Calculated properties

r2SCAN+rVV10 run on C22H26CuF6N6O2Si [P-1] finished: mean net atomic charge of F from Bader analysis = -0.87 e
r²SCAN run on SrLa7 [Fm-3m] finished: N(EF) = 1.33 per eV per atom
r2SCAN+rVV10 run on CuTaPS5 [P-1] finished: bulk/shear modulus ratio = 1.67, longitudinal sound velocity = 3.34 km/s, shear-wave speed cs = 1.93 km/s, average sound velocity = 2.14 km/s, TD = 231 K, amorphous limit of the lattice thermal conductivity = 0.52 W/(m K)
r2SCAN shifted to the HSE06 gap + SOC run on KBiHgBr6 [P312] finished: refractive index perpendicular to the c axis at 589 nm = 2.19, refractive index nc at 589 nm = 2.14
r²SCAN run on HfNbN2 [Pbcm] finished: mean net atomic charge of Hf from Bader analysis = 2.00 e, mean net atomic charge of Nb from Bader analysis = 1.58 e, mean net atomic charge of N from Bader analysis = -1.79 e
r²SCAN run on V2Ni9Al [P4/mmm] finished: V/N = 11 Å³/atom
r2SCAN+rVV10 run on LiIn2PaTe4 [P2/m] finished: number of electrons in occupied 5s states per In atom = 1.8, centroid of the occupied In 5s PDOS (EF = 0) = -3.70 eV, number of electrons in occupied 5p states per In atom = 1.2, number of electrons in occupied 6d states per Pa atom = 2.9, number of electrons in occupied 5f states per Pa atom = 1.7, centroid of the occupied Pa 5f PDOS (EF = 0) = -1.53 eV
r2SCAN+U+rVV10 run on CsSrTiBr6 [P1] finished: magnetization = 0.039 T